Simulation summary

With r²SCAN+rVV10 with HSE06 band edges, we obtain for Te on Bi's site in Ca2BiF (P21/c) (in the growth that favours it most) (remark: further charges may be stable) a formation energy in the +1 charge state with the Fermi level at the valence band maximum of -0.55 eV.